Simulation summary

We ran PBE0-D3(BJ)//ωB97X-D3(BJ) on gaseous Zr(OtBu) (name: (tert-butoxo)zirconium) (remark: not checked against measurements) and found that its VIE is 5.65 eV, its IE_ad is 5.58 eV, its vertical first electron affinity is 0.41 eV, its adiabatic electron affinity (EA_a) is 0.52 eV and its anion vertical detachment energy is 0.64 eV.

We ran B2GP-PLYP-D3(BJ)//ωB97X-D3(BJ) on gaseous CH3CHF2 (name: 1,1-difluoroethane) and found that its VIE is 12.61 eV and its IE_ad is 11.60 eV.

When gaseous BiBr2 (name: bismuth dibromide) is calculated with PBE0-D3(BJ)//ωB97X-D3(BJ) (remark: not checked against measurements), the VIE is 8.10 eV, the IE_ad is 8.07 eV, the vertical first electron affinity is 2.01 eV, the adiabatic electron affinity (EA_a) is 2.45 eV and the anion vertical detachment energy is 3.40 eV.

We ran ωB97M-V//ωB97X-D3(BJ) on gaseous TaClBr3 (name: tribromochlorotantalum) (remark: not checked against measurements) and found that its VIE is 7.46 eV, its IE_ad is 7.11 eV, its vertical first electron affinity is 1.86 eV, its adiabatic electron affinity (EA_a) is 2.15 eV and its anion vertical detachment energy is 2.48 eV.